Calculated properties

With r2SCAN, we obtain for TmIr3B2 (P6/mmm) a B NQCC (absolute value) of 0.334 MHz and a frequency of the uppermost B NQR line of 0.167 MHz. With r²SCAN+rVV10, we obtain for tetragonal Eu-Yb-Hg-Bi compound EuYbHg₂Bi₄ (I4mm) a Hg NQCC (absolute value) of 70.6 MHz and a frequency of the uppermost Hg NQR line of 35.3 MHz. Calculations on tetragonal IrKCl₂F₄ (P4₂/mcm) with r2SCAN yield an Ir NQCC (absolute value) of 785 MHz and a frequency of the uppermost Ir NQR line of 393 MHz. Calculations on tetragonal Y-Pd-Au compound Y₂PdAu (P4/mmm) with r2SCAN yield a Pd NQCC (absolute value) of 1.97 MHz and a frequency of the uppermost Pd NQR line of 0.590 MHz. Calculations on tetragonal Ni-Ir-Pd compound Ni₂IrPd (P4/mmm) with r2SCAN yield an Ir NQCC (absolute value) of 141 MHz and a frequency of the uppermost Ir NQR line of 70.3 MHz. Calculations on orthorhombic rubidium gold neptunium sulfide (RbAuNpS₃) (Cmcm) with r²SCAN+rVV10 yield an Au NQCC (absolute value) of 237 MHz and a frequency of the uppermost Au NQR line of 119 MHz. With r2SCAN, we obtain for cubic Ca-Ir-Ga compound Ca₃Ir₄Ga₄ (I4̄3m) an Ir NQCC (absolute value) of 330 MHz and a frequency of the uppermost Ir NQR line of 165 MHz. With r2SCAN, we obtain for CaIrAuGa2 (P4/nmm) an Ir NQCC (absolute value) of 111 MHz, a frequency of the uppermost Ir NQR line of 55.7 MHz, a zz component of the Au electric-field-gradient tensor in its principal axis system of 12.8 ×10²¹ V/m², an EFG asymmetry parameter η at the Au site of 0.00, an Au NQCC (absolute value) of 169 MHz and a frequency of the uppermost Au NQR line of 84.7 MHz. Calculations on CaAuInAl (C2/m) with r2SCAN yield an Au NQCC (absolute value) of 98.5 MHz and a frequency of the uppermost Au NQR line of 54.1 MHz. With r2SCAN, we obtain for tetragonal scandium gold antimonide (ScAu₂Sb) (P4/mmm) an Au NQCC (absolute value) of 86.4 MHz and a frequency of the uppermost Au NQR line of 45.6 MHz. With r²SCAN+U, we obtain for monoclinic cobalt gold fluoride (CoAuF₅) (C2/c) an Au NQCC (absolute value) of 300 MHz and a frequency of the uppermost Au NQR line of 151 MHz. With r²SCAN+rVV10, we obtain for rhombohedral Ba-Sr-Zn-Ga compound Ba₂SrZn₂Ga₂ (R3̄m) a Sr NQCC (absolute value) of 1.80 MHz and a frequency of the uppermost Sr NQR line of 0.300 MHz. Calculations on MoPdPt6 (P4/mmm) with r2SCAN yield a Pd NQCC (absolute value) of 11.3 MHz and a frequency of the uppermost Pd NQR line of 3.39 MHz. Calculations on tetragonal lanthanum palladium gold germanide (LaPdAuGe₂) (P4/nmm) with r2SCAN yield an Au NQCC (absolute value) of 148 MHz and a frequency of the uppermost Au NQR line of 74.1 MHz. With r2SCAN, we obtain for orthorhombic V-Ir-Zn compound VIr₂Zn₂ (Cmmm) an Ir NQCC (absolute value) of 307 MHz and a frequency of the uppermost Ir NQR line of 157 MHz. Calculations on tetragonal Sc-Co-Al compound ScCo₄Al₈ (I4/mmm) with r2SCAN yield a Co NQCC (absolute value) of 53.6 MHz and a frequency of the uppermost Co NQR line of 10.8 MHz. Calculations on tetragonal Cu-Au-Zn compound CuAu₂Zn (P4/mmm) with r2SCAN yield an Au NQCC (absolute value) of 121 MHz, a frequency of the uppermost Au NQR line of 64.2 MHz, a zz component of the Zn electric-field-gradient tensor in its principal axis system of 0.06 ×10²¹ V/m², a Zn NQCC (absolute value) of 0.187 MHz and a frequency of the uppermost Zn NQR line of 0.056 MHz. With r2SCAN, we obtain for Sr2IrPd3Ga4 (P-4m2) an Ir NQCC (absolute value) of 237 MHz and a frequency of the uppermost Ir NQR line of 118 MHz. Calculations on hexagonal titanium iridium silicide (TiIrSi) (P6̄2m) with r2SCAN yield an Ir NQCC (absolute value) of 73.7 MHz and a frequency of the uppermost Ir NQR line of 37.5 MHz. Calculations on tetragonal calcium iridium phosphide (CaIrP) (I4₁md) with r2SCAN yield an Ir NQCC (absolute value) of 476 MHz and a frequency of the uppermost Ir NQR line of 270 MHz. Calculations on cubic sodium gold germanide (NaAu₃Ge) (Pa3̄) with r2SCAN yield an Au NQCC (absolute value) of 244 MHz and a frequency of the uppermost Au NQR line of 124 MHz. With r²SCAN+rVV10, we obtain for rhombohedral thallium mercury hafnium chloride (Tl₂HgHfCl₆) (R3) a Hf NQCC (absolute value) of 95.2 MHz and a frequency of the uppermost Hf NQR line of 20.4 MHz. Calculations on LiHgPu2O8 (Cmmm) with r²SCAN+U yield a Hg NQCC (absolute value) of 507 MHz and a frequency of the uppermost Hg NQR line of 254 MHz. Calculations on tetragonal Sr-Mg-Zn compound Sr₅MgZn₂ (I4/mcm) with r2SCAN yield a Zn NQCC (absolute value) of 10.9 MHz and a frequency of the uppermost Zn NQR line of 3.23 MHz. Calculations on hexagonal manganese iridium silicide (MnIrSi) (P6̄2m) with r2SCAN yield an Ir NQCC (absolute value) of 182 MHz and a frequency of the uppermost Ir NQR line of 96.5 MHz. With r2SCAN, we obtain for tetragonal Sr-Au-Al compound Sr₂AuAl₇ (P4̄m2) an Au NQCC (absolute value) of 176 MHz and a frequency of the uppermost Au NQR line of 88.2 MHz. With r²SCAN+rVV10, we obtain for orthorhombic potassium barium mercury arsenide (K₂BaHgAs₂) (Pmc2₁) a Hg NQCC (absolute value) of 435 MHz and a frequency of the uppermost Hg NQR line of 217 MHz. Calculations on hexagonal AuCs₃Po (P6₃/m) with r²SCAN+rVV10 yield an Au NQCC (absolute value) of 707 MHz and a frequency of the uppermost Au NQR line of 354 MHz. With r²SCAN+U, we obtain for monoclinic potassium mercury neptunium chloride (KHg₂Np₃Cl₁₂) (C2/m) a Hg NQCC (absolute value) of 44.2 MHz and a frequency of the uppermost Hg NQR line of 22.1 MHz. Calculations on Rb3NaIr2O9 (P63/mmc) with r2SCAN yield an Ir NQCC (absolute value) of 91.9 MHz and a frequency of the uppermost Ir NQR line of 46.0 MHz. Calculations on BaAuSnTe3 (P21/m) with r²SCAN+rVV10 yield an Au NQCC (absolute value) of 275 MHz and a frequency of the uppermost Au NQR line of 154 MHz. With r²SCAN+rVV10, we obtain for monoclinic Bi₂Tl₃SbTe₆ (C2/m) a Sb NQCC (absolute value) of 7.61 MHz and a frequency of the uppermost Sb NQR line of 2.23 MHz.